GLLB-SC run on Se2S [P21] (remark: doubtful) finished: electron band mass = 0.50 mₑ
PET-MAD-S 1.6 (machine-learned potential) run on mercury zinc selenide (HgZn6Se7) [R3m] finished: bulk elastic modulus = 58 GPa
r²SCAN+rVV10 run on ilmenite-type calcium metastannate, +2.25% shear, axes [1-100] and [11-20] finished: energy at which optical absorption first reaches 10 per micrometre = 4.736 eV, reflectance R at λ = 589 nm = 9.989 %, refractive index at a wavelength of 589 nm = 1.924, k (589 nm) = 0.000, refractive index at a wavelength of 193 nm = 2.091, k (193 nm) = 0.458
PBEsol run on intermetallic Ce2PdPt5Al4 [Cmmm] (remark: doubtful) finished: density of electronic states g(E) within roughly 0.4 eV on either side of the Fermi level = 1.817 states/eV per atom